According to LAK on r2SCAN geometries, an O atom (bonded to 2 In and 1 Ga; 3.66 Å from the defect) at an O vacancy holding one H (charge -1; as H on metal; the missing O was bonded to 1 In, 1 Ga and 1 Zn; nearest metals In at 2.0 Å, Zn at 2.0 Å, Ga at 2.0 Å, Ga at 3.0 Å and Zn at 3.7 Å) in low-density amorphous structure of InGaZnO<sub>4</sub> at 4.75 grams per cubic centimetre (remark: such values missed their lab check; a learned potential made the glass; it may ionize in a larger cell; metals trap two of the electrons, and in HSE06 such forms are almost never as stable as charge +1) has a ¹⁷O quadrupolar coupling constant C_Q of 5.05 MHz.